Simulation summary

amorphous In-Ga-Zn oxide (In:Ga:Zn = 1:3:6), O atom (bonded to 1 Ga and 3 Zn; 3.85 Å from the defect) at an O vacancy (charge +2; the missing O was bonded to 1 Ga and 2 Zn; nearest metals Zn at 2.3 Å, Zn at 2.4 Å, Zn at 2.9 Å, Ga at 3.0 Å and Ga at 3.1 Å) by HSE06 on r²SCAN geometries (remark: such values missed their lab check; a learned potential made the glass; includes a lasting rearrangement of the glass) → ¹⁷O quadrupolar coupling constant C_Q -2.88 MHz
a-InGaZnO4 (cooling rate 270 K/ps), O atom (bonded to 1 Ga and 3 Zn; 3.04 Å from the defect) at two interstitial H from a split H2 (charge 0; as one H on metal and a hydroxyl; the metals nearest to either H are Zn at 1.7 Å, In at 2.1 Å, Zn at 2.5 Å, Zn at 2.5 Å and In at 2.7 Å) by LAK on r²SCAN geometries (remark: such values missed their lab check; a learned potential made the glass) → ¹⁷O quadrupolar coupling constant C_Q -2.01 MHz
amorphous In-Ga-Zn oxide (In:Ga:Zn = 2:1:1), O atom (bonded to 2 In, 1 Ga and 1 Zn at 1.91 to 2.41 Å), defect-free, quenched sample 8 by r²SCAN (remark: such values missed their lab check; a learned potential made the glass) → ¹⁷O quadrupolar coupling constant C_Q -1.92 MHz, asymmetry parameter of the nuclear quadrupole interaction 0.67
amorphous In-Ga oxide (In:Ga = 1:5), O atom (bonded to 3 Ga at 1.85 to 1.94 Å) (the lower in coupling of 2 such), defect-free, quenched sample 5 by r²SCAN (remark: such values missed their lab check; a learned potential made the glass) → ¹⁷O quadrupolar coupling constant C_Q 4.85 MHz, asymmetry parameter of the nuclear quadrupole interaction 0.68
amorphous indium gallium zinc oxide with an atomic ratio of In:Ga:Zn = 1:2:1, O atom (bonded to 1 In, 1 Ga and 1 Zn; 3.84 Å from the defect) at interstitial H (charge +1; as a hydroxyl; nearest metals Ga at 2.4 Å, Ga at 2.5 Å, In at 2.6 Å, Ga at 2.7 Å and In at 3.0 Å) by HSE06 on r²SCAN geometries (remark: such values missed their lab check; a learned potential made the glass) → ¹⁷O quadrupolar coupling constant C_Q 3.15 MHz
amorphous indium gallium zinc oxide with an atomic ratio of In:Ga:Zn = 3:1:1, O atom (bonded to 4 In; 2.64 Å from the defect) at an O vacancy (charge +2; the missing O was bonded to 3 In and 1 Zn; nearest metals In at 2.5 Å, In at 2.6 Å, Zn at 2.7 Å, In at 2.9 Å and In at 3.4 Å) by HSE06 on r²SCAN geometries (remark: such values missed their lab check; a learned potential made the glass) → ¹⁷O quadrupolar coupling constant C_Q -1.09 MHz
amorphous Ga-Zn oxide (Ga:Zn = 1:5), O atom (bonded to 4 Zn; to 5 Zn without the defect; 3.63 Å from the defect) at interstitial H (charge -1; as a hydroxyl; nearest metals Zn at 2.3 Å, Zn at 2.3 Å, Ga at 2.4 Å, Zn at 2.4 Å and Zn at 2.6 Å) by HSE06 on r²SCAN geometries (remark: such values missed their lab check; a learned potential made the glass; it may ionize in a larger cell; metals trap two of the electrons, and in HSE06 such forms are almost never as stable as charge +1) → ¹⁷O quadrupolar coupling constant C_Q -2.62 MHz
amorphous InGaO_x (In/Ga = 1/2), O atom (bonded to 1 In and 2 Ga; 3.85 Å from the defect) at an O vacancy holding two H (charge 0; as two H on metals; the missing O was bonded to 3 Ga; nearest metals Ga at 1.9 Å, Ga at 2.3 Å, Ga at 2.4 Å, Ga at 2.9 Å and Ga at 3.0 Å) by LAK on r²SCAN geometries (remark: such values missed their lab check; a learned potential made the glass) → ¹⁷O quadrupolar coupling constant C_Q 4.96 MHz